Crystal	Symmetry	Theory	Result
BaAu6Si2	P4/mmm	DFT (r2SCAN)	Re εr at 633 nm wavelength 0.17; imaginary permittivity ε″ at 633 nm 13
Ca3LuTi4O12	Pm	r2SCAN+U	magnetisation μ0M 0.052 T; spin polarization ratio at the Fermi level 100 %